the aqueous cleavage of the Al-O bond of AlCl2(H2O)-OAl(OH)2(H2O) (a cluster model of Al2O3) by acid hydrolysis with H3O⁺ (3 further explicit waters, etchant at 1 mol/L, hydrolysis) was studied in ωB97M-V/C-PCM//B3LYP-D4 (remark: this method missed its lab check; the metal has fewer neighbors than in many solids, so may react far more easily than its film; the metal may hold too few waters; ωB97M-V's barriers on metals are below measured ones; forms with a further bridge, which can be much lower, were left out), where its ΔG‡(25 °C, largest rise from reactants or any earlier minimum) equals 31.0 kJ mol⁻¹ and its decadic logarithm of the Eyring–Polanyi rate per bond in s⁻¹ at 25 °C with etchant at 1 mol dm⁻³ equals 7.4.

An In atom (bonded to 6 O at 2.17 to 2.26 Å) in a-InGaZnO (In:Ga:Zn = 4:1:1) (undefected host, quenched structure no. 5) was studied in r2SCAN with semicore states (remark: such values missed their lab check, which had only other elements; a learned potential made the glass), where its QCC C_Q for In-115 equals 90 MHz.

An O atom (bonded to 3 In; 3.89 Å from the defect) at an O vacancy with one H 3.2 Å away (charge -1; as H on metal; the missing O was bonded to 1 In, 1 Ga and 2 Zn; the metals nearest to the vacant site are Ga at 1.5 Å, In at 1.9 Å, Zn at 2.2 Å, In at 3.0 Å and In at 3.6 Å) in a-InGaZnO (In:Ga:Zn = 2:1:2) was studied in r2SCAN (remark: such values missed their lab check; a learned potential made the glass; metals trap two of the electrons, and in HSE06 such forms are almost never as stable as charge +1), where its ¹⁷O quadrupolar coupling constant C_Q equals 4.81 MHz and its quadrupolar asymmetry equals 0.79.

An O atom (bonded to 2 In and 1 Zn; to 3 In and 1 Zn without the defect; 1.91 Å from the defect) at interstitial H (charge -1; as a hydroxyl; nearest metals Zn at 2.4 Å, In at 2.5 Å, Zn at 2.6 Å, In at 2.8 Å and In at 3.1 Å) in amorphous indium zinc oxide with an atomic In:Zn ratio of 2:1 was studied in LAK on r2SCAN geometries (remark: such values missed their lab check; a learned potential made the glass; metals trap two of the electrons, and in HSE06 such forms are almost never as stable as charge +1; includes a lasting rearrangement of the glass), where its ¹⁷O quadrupolar coupling constant C_Q equals 2.29 MHz.

Al on Ga's site next to a vacancy of Ga in wurtzite GaN in P63mc (net spin 2 μB at charge -1 and 1 μB at charge -2) was studied in r2SCAN (remark: the carrier moves to other atoms on the way, and a lower barrier may exist; such barriers missed their lab check, and real ones can be far lower), where its classical thermal barrier for electron capture from the 1D configuration-coordinate model, starting charge state -1 equals 0.56 eV and its Marcus activation energy for electron capture by the defect in charge state -1 equals 0.31 eV.

Within harmonic transition-state theory on r2SCAN+rVV10//rev-vdW-DF2, the reaction C2H6* → C2H5* + H* on Al-terminated NiAl(100) (remark: the same calculation in rev-vdW-DF2 missed its lab check on barriers) is found to have a log10 of the rate constant of the forward reaction in s⁻¹ at 200 °C of 2.9, a log10 of the rate constant of the forward reaction in s⁻¹ at 300 °C of 4.2, a log10 of the rate constant of the forward reaction in s⁻¹ at 400 °C of 5.2, a log10 of the reverse rate constant in s⁻¹ at 300 °C, per site at unit coverages of -1.2 and a log10 of the reactive sticking coefficient at 300 °C of -7.8.

diffusion of germanium in bulk copper was studied in RPBE (remark: the same calculation in r2SCAN missed its lab check), where its ΔE_sub of Ge relative to the most stable Ge state there equals 0.00 eV and its energy of the Ge_Cu–V_Cu pair relative to the most stable Ge state there equals 0.84 eV.

Within RPBE//rev-vdW-DF2, the reaction AlCpI* → Al(Cp)* + I* on Al-terminated D023-ZrAl3(110) is found to have an Ea from the adsorbed reactant of 0.00 eV.

An ordered monolayer of the amine C6H7N (R-NH2 → RNH2*, R = phenyl) on bare (10-10)-oriented AlN surface (coverage 4.32 molecules nm⁻², 2 per surface cell) was studied in r2SCAN+rVV10 on rev-vdW-DF2 geometries (remark: this kind of calculation missed its lab check; such changes were mostly too negative; protons moved, so the layer isn't quite the equation's product), where its work function shift ΔΦ on coating (vacuum-level step, excluding band bending) equals -0.42 eV.

Within HSE06, an Al vacancy near the interface of Al2O3 on Al0.25Ga0.75N(0001) (4.1 Å into the Al0.25Ga0.75N from interface 2, the N face, (000-1), of Al0.25Ga0.75N against Al2O3, at a site bonded to 4 N, Fermi level at the VBM of Al0.25Ga0.75N, against fcc Al) (remark: one site in one model; a hybrid's energy for a metal is a doubtful reference; not checked against measurements) is found to have a formation energy, charge state 0 of 9.67 eV, a formation energy, charge state -1 of 11.16 eV, a formation energy, charge state -2 of 13.15 eV and a formation energy, charge state -3 of 15.57 eV.

the aqueous oxidation of the Si-Sb bond of Si(OH)3-SbH2 (a cluster model of antimony-doped silicon) by H2O2 (1 M etchant, +3 explicit H2O, multi-step oxidation) was studied in PBE0-D3(BJ)/SMD//B3LYP-D4 (remark: this method missed its lab check; in ωB97M-V/SMD it lies below a neighboring minimum, so is no barrier from that side), where its Gibbs energy of activation for TS1 measured from the separated reactants (Si-O formation and H transfer, 25 °C) equals 65.6 kJ mol⁻¹.

A surface O atom (bonded to Zn, and to Si of the adsorbate; accepting an H bond from O; 0.6 Å above the adsorbate-free surface's top heavy atom) beside reacted SiH4 (split into SiH3 (on O) and H (on Zn)) on hydroxyl-covered wurtzite-type ZnO(0001) bearing 5.6 bridge-bonded OH groups per square nanometer (at a coverage of 0.92/nm²) was studied in r2SCAN ΔSCF on r2SCAN+rVV10 geometries (remark: its lab check passed, but had no case like this; the slab has an unscreened polarization field; other products may be lower), where its final-state relaxation term in BE(O 1s) − BE(substrate O 1s) equals 0.97 eV.

Within r2SCAN+rVV10, the reaction Al-O-H* + LaCp3 → Al-O-La(C5H5)2* + CpH (next cycle's ligand exchange; following O-H* + AlMe3 → O-AlMe2* + CH4 and then O-AlMe2* + H2O → O-AlMe(OH)* + CH4 and then O-AlMe(OH)* + H2O → O-Al(OH)2* + CH4; the grafted Al is bonded to one O and one OH of the surface) on (101) surface of α-cristobalite SiO2 with 4.9 Q³ silanols per nm² (A_cell = 1.63 nm²) (remark: not checked against measurements; the reference surface relaxed to a lower form; the starting fragment isn't quite the equation's) is found to have a reactant adsorption energy (negative if bound) of -1.58 eV, an overall reaction energy ΔE (isolated reactants → isolated products) of -0.84 eV, a reaction energy ΔEr before product desorption, referenced to the separated reactants of -1.76 eV and a gaseous product desorption energy of 0.92 eV.

Within ωB97X-D3(BJ), the gas-phase oxidative addition Pt(acac)2 + N2H4 → Pt(acac)2(NH2)2 (acac: acetylacetonate) (remark: spin-contaminated) is found to have a molar activation entropy from infinitely separated reactants along the singlet reaction path at 1 bar and 298 K of -146.1 J/(mol K) and a ZPE(TS) − ΣZPE(isolated reactants) for the singlet path of -8.4 kJ mol⁻¹.

Within LAK on r2SCAN geometries, a Ga atom (bonded to 4 O; 2.77 Å from the defect) at interstitial H (charge -1; as a hydroxyl; nearest metals Ga at 2.4 Å, Ga at 2.6 Å, Zn at 2.7 Å, Ga at 2.8 Å and Ga at 2.8 Å) in amorphous gallium zinc oxide with an atomic Ga:Zn ratio of 1:1 (remark: such values missed their lab check; a learned potential made the glass; metals trap two of the electrons) is found to have a ⁷¹Ga quadrupolar coupling constant C_Q of -16.9 MHz.

One NH3 molecule in vitreous GeS2 (lowest-energy solute site in one amorphous cell, centred 2.55 Å from the nearest atom of the solute-free host, minimum solute–host separation r(N–Ge) = 2.00 Å) was studied in rev-vdW-DF2 on r2SCAN+rVV10 geometries (remark: not checked against measurements; a learned potential made the glass), where its E_sol (vs. free gas, < 0 if bound) equals -1.73 eV.

An interstitial H atom neighboring Ca at the Hf position in monoclinic hafnium dioxide (total spin moment of 1 μB in the -2 charge state and 0 μB in the -3 charge state, with a metastable structure in the -2 charge state) was studied in DD-r2SCAN (remark: one charge is never the lowest (negative U); the pair isn't bound at some charges; such values missed their lab check), where its FWHM at 0 K of the luminescence from electron capture by a centre of charge -2 equals 0.62 eV.

Within rev-vdW-DF2 on r2SCAN+rVV10 geometries, the reaction Si-N + CH3OH → Si-OCH3 + H-N of one molecule with one Si-N bond in amorphous SiBCN (hydrogen content 8 at.%, cell composition Si28B24N54C8H10) (mean of representative bonds, n = 3) (remark: the same calculation in r2SCAN+rVV10 missed its lab check on reaction energies; the glass is a bond-switching model; this glass's gap and easiest reactions may be those of defects; many such bonds gave no path; at some sites the attacked bond doesn't fully break) is found to have an energy of reaction from the separated gas molecule and glass, negative when energetically favored of 1.72 eV.

Within r2SCAN, a vacancy of O next to interstitial H in wurtzite BeO in P63mc (charge -1, Cs symmetry, local vibrational mode: the 2nd highest of 3) is found to have a proportion of the vibrational mode's kinetic energy localised on the hydrogen of the defect of 0.92, a kinetic energy fraction of the mode localized on the larger contributor of the 2 Be neighbors at 1.36 Å from the defect H of 0.02, a fraction of the mode's kinetic energy on a Be atom 1.36 Å from the defect's H atom (smaller fraction of 2 such atoms) of 0.02 and an angle of the mode eigenvector to the crystallographic c axis at the defect's hydrogen atom of 87 °.

An interstitial C atom in monoclinic gallia (charge +1, spin 1/2, about C1 symmetry, nucleus: O with 1 C at 1.40 Å and 2 Ga at 1.93 to 2.10 Å, 1.4 Å from the atom with the most spin) was studied in PBEsol on HSE06 geometries (remark: this charge is never the stable one), where its ¹⁷O hyperfine coupling (Axx + Ayy + Azz)/3 equals -10.4 MHz, its uniaxial hyperfine constant b of the oxygen-17 nucleus (A∥ = a + 2b) equals -13.8 MHz and its spin-up minus spin-down electron count in the atom's Voronoi cell equals 0.083 electrons.

Within B3LYP-D4/C-PCM, the first intermediate in the aqueous cleavage of the Si-Si bond of Si(OH)3-Si(SiH3)2GeH3 (a cluster model of SiGe) by HF (3 further explicit waters, etchant at 1 mol/L, associative path; at this point: adduct) is found to have a Si–Si distance to the leaving group of 2.358 Å, a new Si–F bond length of 1.757 Å and a ∠(new bond, bond to LG) of 90 °.

Within optB88-vdW//rev-vdW-DF2, Ru(C2H5)Cp(CO)2 adsorbed on Ru(10-11) (remark: the same calculation in rev-vdW-DF2 missed its lab check on binding energies; some starts fell apart, so it may be short-lived) is found to have a harmonic free energy of adsorption at 10 Pa and 400 °C of -1.13 eV.

Within r2SCAN+rVV10//rev-vdW-DF2, the reaction TiCpCl* → TiCl* + (Cp)* on Si/Ti-terminated Ti5Si3(0001) (remark: this method puts whole depositions too far uphill; run without spin, with rev-vdW-DF2's change with spin added; the program warned about an electronic state) is found to have a reaction energy with each species adsorbed separately of 0.42 eV.

Within ωB97M-V//r2SCAN+rVV10, the reaction SiCl3* → SiCl2* + Cl* (further dissociation; following Si2Cl6 → SiCl3* + SiCl3*; the grafted Si is bonded to one O of the surface; SiCl3 = trichlorosilyl) on bare monoclinic ZrO2(-111) (1.33 nm² cell) (remark: not checked against measurements) is found to have an energy of the products relative to the reactants of -0.22 eV and a best-site reaction energy to the product, among the sites sampled of -0.45 eV.

Within HSE06 on r2SCAN geometries, an O atom (bonded to 3 Ga; to 4 Ga without the defect; 3.66 Å from the defect) at an O vacancy holding two H (charge +2; as one H on metal and a hydroxyl; the missing O was bonded to 1 In, 1 Ga and 1 Zn; nearest metals Ga at 2.0 Å, In at 2.2 Å, Zn at 2.2 Å, Ga at 3.2 Å and Ga at 3.8 Å) in amorphous In-Ga-Zn oxide (In:Ga:Zn = 1:4:1) (remark: such values missed their lab check; a learned potential made the glass) is found to have a ¹⁷O quadrupolar coupling constant C_Q of 5.53 MHz.

Within r2SCAN-D4//ωB97X-D3(BJ), the gas-phase abstraction Al(N(CH3)2)3 + Br → Al(CH3NCH2)(N(CH3)2)2 + HBr is found to have a ΔH of reaction at 298 K of -4.4 kJ mol⁻¹.

Within HSE06 on r2SCAN+rVV10 geometries, rutile-phase TiO2 containing 2 Ga and 1 Mo in place of Ti atoms per 16 formula units (space group Cm, lowest-energy configuration sampled, fully relaxed at zero pressure) (remark: not checked against measurements) is found to have a calculated VBM–CBM gap of 2.99 eV.

A Ga atom (with a share of the trapped electrons; neighbours O at 1.88, 1.97 and 2.03 Å; nearest metal Ga at 2.52 Å; 1.51 Å from the defect) at an O vacancy with one H 2.2 Å away (charge -1; as H on metal; the missing O was bonded to 3 Ga; the metals nearest to the vacant site are Ga at 1.5 Å, Ga at 1.6 Å, Ga at 2.2 Å, In at 3.2 Å and Ga at 3.4 Å) in amorphous indium gallium oxide with an atomic In:Ga ratio of 1:5 was studied in r2SCAN ΔSCF (remark: not checked against measurements; a learned potential made the glass; metals trap two of the electrons, and in HSE06 such forms are almost never as stable as charge +1; without the cell's charged background, about 0.2 eV higher per unit of positive charge), where its XPS chemical shift ΔEb of the Ga 2p level relative to its mean in the defect-free film equals -0.37 eV.

Interstitial H next to a vacancy of Al in Al in Fm-3m was studied in PBEsol + defect scattering theory, where its residual resistivity increase per at.% of defects, dilute limit equals 1.96 μΩ cm per at.%.

Within RPBE on r2SCAN geometries, Cd at the C position in Ta2AlC in P63/mmc, no. 194 (remark: not checked against measurements) is found to have a dissolution energy of Cd with bulk Cd and diamond as reference states of 9.24 eV.

Within DD-PBE0 on HSE06 geometries, N at the O position neighboring N at the O position in C-type yttrium(III) oxide (charge +2, spin 1, about C2 symmetry, nucleus: O with 4 Y at 2.22 to 2.35 Å, 3.03 Å from the atom with the most spin, mean of 2 alike) is found to have a ¹⁷O hyperfine coupling (Axx + Ayy + Azz)/3 of 0.71 MHz, a uniaxial hyperfine constant b of the oxygen-17 nucleus (A∥ = a + 2b) of -0.15 MHz and a spin-up minus spin-down electron count in the atom's Voronoi cell of -0.002 electrons.

Cl loss from SiH3Cl* to give SiH3* and Cl* on the Si-terminated (110) facet of Mo3Si already carrying 7.4 Br adatoms per nm² (slab cell with a surface area of 1.35 nm²) was studied in harmonic transition-state theory on rev-vdW-DF2 (remark: this method missed its lab check on clean surfaces' barriers; the layer rearranges into a higher form than its reference, and a lower one may exist; an adsorbed state may be short-lived), where its log10 of the reverse rate constant in s⁻¹ at 300 °C, per site at unit coverages equals 11.9.